Calculated properties

bare (100) surface of TiN, ordered monolayer of the phosphonic acid C6H7O3P (R-PO(OH)2 → RPO3* + H2, R = phenyl), coverage 3.2 molecules nm⁻², 2 per surface cell / rev-vdW-DF2 (remark: not checked against measurements) / reaction energy per molecule (from the uncoated surface and the gas, negative if favourable) -3.34 eV / reaction energy per area (from the uncoated surface and the gas, negative if favourable) -10.7 eV/nm² / work function of the uncoated surface 3.18 eV
unmodified tungsten (110), ordered monolayer of the phosphonic acid C12H11O3P (R-PO(OH)2 → RPO3H* + ½ H2, R = biphenyl-4-yl), coverage 4.04 molecules nm⁻², 2 per surface cell / BEEF-vdW on rev-vdW-DF2 geometries (remark: not checked against measurements) / reaction energy per molecule (from the uncoated surface and the gas, negative if favourable) -2.76 eV / work function of the uncoated surface 5.07 eV